Calculated properties

r2SCAN+rVV10 gives trigonal Sn₃ZrSe₈ [P-3m1, trigonal] a mass density of 5.710 g/cm³, an average nearest-neighbor distance ⟨d_NN⟩ of 2.707 Å, a length of lattice vector a of 3.816 Å, a c-axis length of 24.89 Å and an avg. NN distance at the Sn site (6 neighbors) of 2.711 Å. r²SCAN gives tetragonal GeSi₄C₅ [I-4m2, tetragonal] a mass density of 3.826 g/cm³, an average nearest-neighbor distance ⟨d_NN⟩ of 1.897 Å, a length of lattice vector a of 3.111 Å, a c-axis length of 21.98 Å and an avg. NN distance at the Ge site (4 neighbors) of 1.955 Å. HSE predicts that tetragonal PbZnTe₂ [P-4m2, tetragonal] has a mass density of 5.895 g/cm³, an average nearest-neighbor distance ⟨d_NN⟩ of 2.855 Å, a length of lattice vector a of 4.546 Å, a c-axis length of 14.39 Å and an avg. NN distance at the Pb site (4 neighbors) of 3.122 Å. r²SCAN gives MgCd3O4 [P-4m2] a mass density of 5.814 g/cm³, an average nearest-neighbor distance ⟨d_NN⟩ of 2.123 Å, a length of lattice vector a of 3.478 Å, a c-axis length of 10.05 Å and an avg. NN distance at the Cd site (4 neighbors) of 2.201 Å. GGA-PBEsol gives cubic LiSc₃Pd₄ [Im-3m, cubic] a mass density of 7.138 g/cm³, an average nearest-neighbor distance ⟨d_NN⟩ of 2.778 Å, a length of lattice vector a of 6.415 Å, a mean nearest-neighbour (NN) distance of scandium for a coordination number of 8 of 2.778 Å and a mean nearest-neighbour (NN) distance of lithium for a coordination number of 8 of 2.778 Å. r²SCAN gives Hf5Au [Cmmm] a mass density of 14.32 g/cm³, an average nearest-neighbor distance ⟨d_NN⟩ of 3.086 Å, a length of lattice vector a of 4.396 Å, a lattice parameter b of 13.12 Å, a c-axis length of 4.380 Å and a mean first-shell distance at the Hf site of 3.257 Å. GGA-PBEsol gives monoclinic Be₄SO₃ [Cm, monoclinic] a mass density of 2.798 g/cm³, an average nearest-neighbor distance ⟨d_NN⟩ of 1.706 Å, a length of lattice vector a of 10.62 Å, a lattice parameter b of 2.904 Å, a c-axis length of 5.021 Å and a lattice angle β of the conventional cell of 117.1 °. HSE gives monoclinic Cd₄Zn₂SeS₃Te₂ [C2, monoclinic] a mass density of 5.160 g/cm³, an average nearest-neighbor distance ⟨d_NN⟩ of 2.535 Å, a length of lattice vector a of 6.003 Å, a lattice parameter b of 18.05 Å, a c-axis length of 6.003 Å and a lattice angle β of the conventional cell of 90.86 °. r²SCAN predicts that tetragonal Mg₂CuAlSe₄ [I-42m, tetragonal] has a mass density of 3.953 g/cm³, an average nearest-neighbor distance ⟨d_NN⟩ of 2.450 Å, a length of lattice vector a of 5.767 Å, a c-axis length of 11.50 Å and an avg. NN distance at the Al site (4 neighbors) of 2.405 Å. r²SCAN gives NiCuZnAl [P4mm] a mass density of 7.335 g/cm³, an average nearest-neighbor distance ⟨d_NN⟩ of 2.480 Å, a length of lattice vector a of 2.892 Å, a c-axis length of 5.807 Å and an avg. NN distance at the Ni site (14 neighbors) of 2.655 Å. HSE06+D3 gives trigonal Bi₂STeF₂ [P3m1, trigonal] a mass density of 7.064 g/cm³, an average nearest-neighbor distance ⟨d_NN⟩ of 2.616 Å, a length of lattice vector a of 4.083 Å, a c-axis length of 10.03 Å and an avg. NN distance at the F site (3 neighbors) of 2.496 Å. r²SCAN predicts that rhombohedral NiGeSb [R-3m, rhombohedral] has a mass density of 7.066 g/cm³, an average nearest-neighbor distance ⟨d_NN⟩ of 2.460 Å, a length of lattice vector a of 3.957 Å, a c-axis length of 26.32 Å and an avg. NN distance at the Ge site (10 neighbors) of 2.721 Å. r²SCAN gives trigonal NbPd₂P₂ [P-3m1, trigonal] a mass density of 7.740 g/cm³, an average nearest-neighbor distance ⟨d_NN⟩ of 2.397 Å, a length of lattice vector a of 3.879 Å, a c-axis length of 6.054 Å and an avg. NN distance at the Nb site (6 neighbors) of 2.658 Å. GGA-PBEsol gives orthorhombic AlTaO₄ [Cmmm, orthorhombic] a mass density of 7.269 g/cm³, an average nearest-neighbor distance ⟨d_NN⟩ of 1.942 Å, a length of lattice vector a of 6.390 Å, a lattice parameter b of 6.517 Å, a c-axis length of 2.983 Å and an avg. NN distance at the Al site (6 neighbors) of 1.935 Å. When AlTaO4 (alumotantite, Pbcn) is measured, the density is 7.47 g/cm³. r²SCAN gives tetragonal TaV₃Pd₄ [I4mm, tetragonal] a mass density of 10.69 g/cm³, an average nearest-neighbor distance ⟨d_NN⟩ of 2.597 Å, a length of lattice vector a of 4.433 Å, a c-axis length of 12.01 Å, a mean nearest-neighbour (NN) distance of tantalum for a coordination number of 14 of 2.854 Å and a mean nearest-neighbour (NN) distance of vanadium for a coordination number of 14 of 2.839 Å. r²SCAN gives MgAl2O4 spinel [Fd-3m] (+1.6% uniaxial strain along [110]) a mass density of 3.559 g/cm³, an average nearest-neighbor distance ⟨d_NN⟩ of 1.914 Å, a d_min(Al–first shell) of 1.908 Å, a maximum distance from Al to its first-shell neighbors of 1.929 Å and an average strain perpendicular to the loading direction of -0.427 %. In the lab, unstrained MgAl2O4 (spinel, Fd-3m) shows a density of 3.578 g/cm³ (71.7 wt% Al2O3).